Within r²SCAN, tetragonal GeSc2Se2Te2 in I-4m2 ((001) biaxial strain, ε_∥ = -3.6%, ε_⊥ = 0) (remark: doubtful: the gap is so narrow that the bands may be inverted) is found to have a mean electron mass of 0.42 electron masses. anti-litharge CuI (ε_[110] = -2%, uniaxial) was studied in PBE+D3(BJ), where its energy relative to the unstrained cell equals 0.090 meV/atom and its uniaxial stress, positive in tension equals -0.062 GPa. Within GGA-PBE, monoclinic InLi7O4 in C2/m is found to have a mean electron mass of 0.64 electron masses. RuNi3CuAl5 in P4mm was studied in LDA, where its density of states within about 0.2 eV of the Fermi level equals 0.328 states/eV per atom. Within GGA-PBEsol, InAlP2 in P3m1 is found to have a volume of 22.8 Å³ per atom. Cd3SeTe2 in P-3m1 (at 3 GPa) was studied in PET-MAD-S 1.6 (machine-learned potential), where its volume equals 25.1 Å³ per atom. Within GGA-PBE, cubic SiSn in Fm-3m is found to have a density of states within about 0.2 eV of the Fermi level of 0.519 states/eV per atom and a mean Fermi velocity of 12.93 10⁵ m/s. CdZn2Te3 in Cm (Cm order with 44% unlike pairs) was studied in PET-OMat-S (machine-learned potential), where its shear modulus (Hill average) equals 18.11 GPa, its Young's modulus (Hill average) equals 47.07 GPa, its Poisson's ratio (Hill average) equals 0.299, its longitudinal speed of sound in a polycrystal equals 3.405 km/s, its transverse speed of sound in a polycrystal equals 1.822 km/s and its elastic Debye temperature equals 191.3 K.